{"formula": "a free-standing (001) film of 4 cation layers cut from polar orthorhombic (Pca21) HfO2", "case": "polar axis c, in-plane lattice relaxed, with areas as cut, bare, faces named by its polarization as cut", "xc": "PBEsol on r2SCAN+rVV10 geometries", "remark": "not checked against measurements", "polymorph energy of the bulk from which the slab was cut, measured from the monoclinic (P21/c) bulk [meV per cation]": 60.0}
{"formula": "unsupported (001) nanosheet comprising 6 cationic layers of orthorhombic Pbcn-ZrO2", "case": "indexed with a = 5.0 Å, b = 5.6 Å, c = 5.2 Å, no adsorbates", "xc": "r2SCAN on r2SCAN+rVV10 geometries", "remark": "not checked against measurements", "polymorph energy of the bulk from which the slab was cut, measured from the monoclinic (P21/c) bulk [meV per cation]": 125.9}
{"formula": "a free-standing (001) film of 6 cation layers cut from tetragonal (P42/nmc) Hf0.5Zr0.5O2", "case": "indexed on a 3.6 × 3.6 × 5.2 Å cell, Hf and Zr in alternate planes, with 1 HCl taken up on each face per 26 Å² cell", "xc": "HSE06 on r2SCAN+rVV10 geometries", "remark": "not checked against measurements", "polymorph energy of the bulk from which the slab was cut, measured from the monoclinic (P21/c) bulk [meV per cation]": 124.3}